First-principles data

Cd2(CN2)F2 in C2/m by r²SCAN -> energy above hull 36 meV/atom, cohesive energy 4.06 eV/atom, density 4.95 g/cm³
Al1 Cu2 Ni1 in Pmmn, #59 by r²SCAN -> field gradient Vzz (Cu) -0.58 ×10²¹ V/m², field gradient's asymmetry (Cu) 0.62, quadrupole coupling size (Cu) 3.06 MHz, highest NQR line (Cu) 1.63 MHz, field gradient Vzz (Ni) -1.92 ×10²¹ V/m², field gradient's asymmetry (Ni) 0.83
Rh9 Ti2 W1 in P4/mmm, #123 by r²SCAN -> absorption of a small sphere in water (400 to 700 nm) 5.7 μm²/μm³, absorption of a small sphere in water (700 to 1350 nm) 2.5 μm²/μm³
Ca1 O9 Sr3 Ta2 in P21/c, #14 by r2SCAN shifted to the HSE06 gap -> refractive index at long wavelengths 1.96, electronic permittivity 3.84, refractive index at 589 nm 2.00, birefringence at long wavelengths 0.022, birefringence at 589 nm 0.024, Abbe number 38
Ho3 K3 S8 U1 in R-3m, #166 by r2SCAN+rVV10 -> formation energy -2.1 eV/atom
Mg1 Pt3 in I4/mmm, #139 by r²SCAN -> absorption of a small sphere in water (400 to 700 nm) 13 μm²/μm³, absorption of a small sphere in water (700 to 1350 nm) 3.5 μm²/μm³
Cu4 Pt2 Sr3 in C2/m, #12 by r²SCAN -> absorption of a small sphere in water (400 to 700 nm) 17 μm²/μm³, absorption of a small sphere in water (700 to 1350 nm) 11 μm²/μm³
In1 Se2 in C2/m, #12 by r2SCAN + spin-orbit coupling -> valence spin splitting 0.00 meV, valence spin splitting coefficient α 0.00 eV Å, conduction spin splitting 0.00 meV, conduction spin splitting coefficient α 0.00 eV Å
Sn1 Y2 Zn5 in Cmcm, #63 by r²SCAN -> states at the Fermi level per eV per atom of its element (Y 4d) 0.79, states at the Fermi level per eV per atom of its element (Zn 3d) 0.008, states at the Fermi level per eV per atom of its element (Sn 5s) 0.006, states at the Fermi level per eV per atom of its element (Sn 5p) 0.14
C1 Ga2 Ru2 Y1 in P4/mmm, #123 by r²SCAN -> elastic constant (C11) 370 GPa, elastic constant (C12) 132 GPa, elastic constant (C13) 87.7 GPa, elastic constant (C33) 253 GPa, elastic constant (C44) 68.6 GPa, elastic constant (C66) 139 GPa
Co9 Nb2 V1 in P4/mmm, #123 by r²SCAN -> log moment slope with log volume 1.73, hydrostatic bulk modulus 229 GPa
C10H12N8S2Zn in C2/c, #15 by r2SCAN+rVV10 shifted to the HSE06 gap -> refractive index at 589 nm (at 38° from a) 1.59, refractive index at 589 nm (along b) 1.72, refractive index at 589 nm (at 25° from c) 1.90